Computed values

zinc-blende GeSi, Ce substituting for Ge by DD-RSH-CAM -> nearest-neighbour Ce–Si distance, charge state +1 2.76 Å, Ce off-site displacement, q = +1 1.25 Å, nearest-neighbour Ce–Si distance, charge state -1 2.77 Å, Ce off-site displacement, q = -1 1.16 Å